Computed values

## AuAlS$_2$ (Ibam)
r²SCAN+rVV10 results
E$_{hull}$: 47 meV/atom
cohesive energy: 4.23 eV atom⁻¹
crystallographic density D$_x$: 5.61 g cm⁻³
formation energy with SOC: -0.790 eV atom⁻¹

## Na$_3$RaAs$_2$ (Immm)
r²SCAN+rVV10 results
average QTAIM atomic volume of Na: 11.0 Å3
average QTAIM atomic volume of Ra: 34.9 Å3
average QTAIM atomic volume of As: 50.0 Å3

## Li$_4$YNp$_3$S$_8$ (R$\bar{3}$m)
r²SCAN shifted to the HSE06 gap results
ordinary index n$_o$ at 589 nm (E ⊥ c): 3.09
refractive index along the c axis at 589 nm: 2.48

## NbZnGa (Amm2)
r²SCAN results
smallest zinc–zinc separation d$_{min}$: 2.39 angstrom
d$_{NN}$(Zn–Ga): 2.43 angstrom
d$_{NN}$(Nb–Ga): 2.89 angstrom

## perovskite CaZrS3 (Pnma)
r²SCAN results
second-order elastic constant C$_{11}$: 159 GPa
second-order elastic constant C$_{12}$: 40.0 GPa
second-order elastic constant C$_{13}$: 58.9 GPa
second-order elastic constant C$_{22}$: 147 GPa
second-order elastic constant C$_{23}$: 36.9 GPa
second-order elastic constant C$_{33}$: 106 GPa

## Ti$_6$Ir$_5$Cu (Immm)
r²SCAN results
average QTAIM atomic volume of Ti: 9.2 Å3
average QTAIM atomic volume of Ir: 21.6 Å3
average QTAIM atomic volume of Cu: 14.2 Å3

## K$_3$Cm(PO$_4$)$_2$ (P2$_1$/m)
r²SCAN results
mean atomic volume: 14 A^3/atom

## Y$_3$Pd$_2$Sn$_4$ (C2/m)
r²SCAN results
modulus of rigidity: 32.4 GPa
Young's modulus E: 84.6 GPa
Poisson's ratio σ: 0.30
crystallographic density D$_x$: 7.34 g cm⁻³
bulk modulus (K): 64.2 GPa
A$_U$: 0.93

## Mn$_2$PaO$_6$ (I4/mmm)
r²SCAN+U results
CIE 1976 lightness: 53
a*: -1
b* coordinate in CIELAB colour space: 1
chroma in the CIE L*a*b* colour space: 1

## C10H9ClN2O6 (P-1)
r²SCAN+rVV10 results
2p orbital population per C atom (occupied states): 2.7
barycentre of the filled part of the C 2p band referenced to the valence band edge E$_v$: -4.17 eV
1s orbital population per H atom (occupied states): 0.7
barycentre of the filled part of the H 1s band referenced to the valence band edge E$_v$: -4.29 eV
2p orbital population per O atom (occupied states): 4.4
barycentre of the filled part of the O 2p band referenced to the valence band edge E$_v$: -3.09 eV

## TiNbB$_3$ (Cmcm)
r²SCAN results
mean atomic volume: 10 A^3/atom

## YCoB (P4/nmm)
r²SCAN+rVV10 results
interband contribution to ε$_2$ at 0.5 eV: 14
interband contribution to ε$_2$ at 0.75 eV: 18
interband contribution to ε$_2$ at 1 eV: 19
interband contribution to ε$_2$ at 1.25 eV: 25
interband contribution to ε$_2$ at 1.5 eV: 19
interband contribution to ε$_2$ at 2 eV: 13

## La$_3$RuGa$_2$ (Pnma)
r²SCAN results
formation enthalpy: -0.5 eV atom⁻¹

## Sr$_2$Cu$_2$SeSF$_2$ (P4mm)
r²SCAN results
ab-plane hole mass: 0.78 m_0

## Sc$_2$SbTe (R3m)
r²SCAN+rVV10 results
ρλ along the worst axis: 46.7 ×10⁻¹⁶ Ω m²

## Ba$_5$Rh$_2$ (C2/c)
r²SCAN results
modulus of rigidity: 7.0 GPa
Young's modulus E: 18.5 GPa
Poisson's ratio σ: 0.33
crystallographic density D$_x$: 5.41 g cm⁻³
bulk modulus (K): 17.6 GPa
A$_U$: 1.3

## AmNi$_2$GeP (I4mm)
r²SCAN results
mean atomic volume: 16 A^3/atom

## Rh$_2$GaB$_2$ (I4/mmm)
r²SCAN results
g(E$_F$): 0.31 per eV per atom

## Rb$_3$Mg$_2$Br$_2$Cl$_5$ (I4/mmm)
r²SCAN+rVV10 results
mean atomic volume: 28 A^3/atom

## Ba$_2$Au$_7$In (P$\bar{4}$m2)
r²SCAN results
σ$_{abs}$/V for a small spherical nanoparticle in water at λ = 400–700 nm: 29 μm²/μm³
σ$_{abs}$/V for a small spherical nanoparticle in water at λ = 700–1350 nm: 5.5 μm²/μm³

## YFeO3 (P63/mmc)
r²SCAN+U shifted to the HSE06 gap results
static refractive index n(0): 2.06
ε$_{inf}$: 4.24
refractive index at a wavelength of 589 nm: 2.14
birefringence in the long-wavelength limit: 0.065
birefringence at 589 nm: 0.089
Abbe number: 16
observed: YFeO3 (Pnma): size of the birefringence = 0.034 (single crystal, n_a - n_b, light along c, wavelengths 1100-1800 nm; later compensator data somewhat smaller, polarization rotation spectrum)

## MnCrTiO$_6$ (P4$_2$nm)
r²SCAN+U results
ab-plane hole mass: 1.6 m_0
m*$_h$,∥c: 17 m_0

## KEuBr$_3$ (Cmcm)
r²SCAN+rVV10 results
mean atomic volume: 34 A^3/atom

## C6H12CoN8O8 (P-1)
r²SCAN+rVV10 results
second-order elastic constant C$_{45}$: 4.4 GPa
second-order elastic constant C$_{46}$: 2.8 GPa
second-order elastic constant C$_{56}$: 0.8 GPa

## Pb$_2$TiO(SeO$_3$)$_2$ClF (P2$_1$)
r²SCAN results
bulk modulus: 42 GPa

## EuCu$_5$ (P6/mmm)
r²SCAN results
reflectivity (450 nm): 55 %
reflectivity (550 nm): 60 %
reflectivity (633 nm): 65 %
reflectivity (650 nm): 67 %

## Zr$_3$Cu$_2$Al$_4$ (C2/m)
r²SCAN results
ρλ along the worst axis: 25.3 ×10⁻¹⁶ Ω m²

## HgVAsO$_6$ (P312)
r²SCAN results
E$_{hull}$: 64 meV/atom
cohesive energy: 4.31 eV atom⁻¹
crystallographic density D$_x$: 6.73 g cm⁻³
formation energy with SOC: -1.524 eV atom⁻¹

## C$_{12}$H$_{15}$F$_3$N$_4$O$_2$Sn (P$\bar{1}$)
r²SCAN+rVV10 results
effective mass of electrons at an angle of 2° to the crystallographic b axis: 2.4 m_0
effective electron mass at 16° to the a* axis: 36 m_0

## Sr$_2$Pd$_4$SnAs$_3$ (P$\bar{4}$m2)
r²SCAN results
reflection dip wavelength λ$_{dip}$: 440 nm
R$_{min}$ at the reflectivity dip: 21 %

## Cs$_3$NbTe$_2$S$_2$ (Fmm2)
r²SCAN+rVV10 results
E$_{hull}$: 47 meV/atom
cohesive energy: 3.78 eV atom⁻¹
crystallographic density D$_x$: 3.98 g cm⁻³
formation energy with SOC: -1.247 eV atom⁻¹

## Mg$_2$Ni$_4$C (I4$_1$/amd)
r²SCAN results
real part of the dielectric function at 633 nm: -5.2
imaginary permittivity ε″ at 633 nm: 15